Simulation summary

- clean Cu(111), reaction HfCp(NMe2)3 → C11H22HfN3* + H* (by C-H scission; HfCp(NMe2)3 = (cyclopentadienyl)tris(dimethylamido)hafnium) at a full inhibitor layer of benzotriazole (bound by benzotriazole → C6H4N3* + ½ H2; 4.7 per nm²), less one molecule per cell,, at a gas pressure of 10 Pa, in a 1.48 nm² simulation cell: transition-state theory on r2SCAN+rVV10 (remark: not checked against measurements; the inhibitors move aside, over an unknown barrier; with estimated vibrations) activation energy of the reaction from the adsorbed state, from the local Arrhenius slope at 250 °C 2.13 eV, log10(A / s⁻¹) for the reaction from the adsorbed state at 250 °C 12.7, log10 of the surface reaction rate constant relative to the adsorbed state, k in s⁻¹, T = 250 °C -7.8, log10 of the reactive sticking coefficient at 250 °C -19.9
- methylated amorphous SiO2 (a model of SiOCH), with 2.8 Si-CH3 and 1.4 OH per nm², reaction O-H* + Ru(EtCp)(NC4H4) → O-Ru(EtCp)* + pyrrole (Ru(EtCp)(NC4H4) = (ethylcyclopentadienyl)(pyrrolyl)ruthenium) at a full inhibitor layer of bis(dimethylamino)dimethylsilane (bound by SiMe2(NMe2)2 + H* → SiC4H12N* + C2H7N; 0.7 per nm²), 1.45 nm² cell, gas at 10 Pa: transition-state theory on rev-vdW-DF2//r2SCAN+rVV10 (remark: not checked against measurements; from a constrained structure, not a true saddle; one patch of a glass that a learned potential made; the slab may have a lower form; the true top may be higher; with estimated vibrations) activation energy of the reaction from the adsorbed state, from the local Arrhenius slope at 250 °C 1.22 eV, log10 of the surface reaction rate constant relative to the adsorbed state, k in s⁻¹, T = 250 °C 0.1, common logarithm of the rate coefficient for the reverse process (per second) at 250 °C 11.9, log10 of the reactive sticking coefficient at 250 °C -14.0